DFT results

[r2SCAN+rVV10] 1,3-dimethylimidazol-2-ylidene adsorbed on Ru(0001), with a quarter layer of O in hcp hollows (2×2), coverage 0.99 per nm², intact (remark: a bond of the surface opens): shortest bond from adsorbate C to surface Ru = 2.16 Å, shortest bond from adsorbate N to surface Ru = 2.15 Å, shortest bond from adsorbate C to surface O = 1.25 Å, largest change in C-C bond length on adsorption = 0.089 Å, largest change in C-N bond length on adsorption = 0.081 Å